Computed values

Crystal & Symmetry & Method & Remark & Net moment [μB per atom] \\
\hline
Mo$_3$Mn$_3$Ir$_3$Si$_2$Ge & Imm2 & SOGGA & doubtful & 0.54 \\
CaIrPtO6 & P312 & vdW-DF2 & - & 0.33 \\